formula  symmetry  case  theory  E_surf [J m⁻²]
ordered Ga₀.₅In₀.₅Sb(11-20) slab  P3m1  film thickness 4.4 Å  DFT-LDA  0.5